{"compound": "InGa2Al3N6", "space_group": "P31m", "method": "PBE+D3", "formation energy from the elements [eV per atom]": -0.88}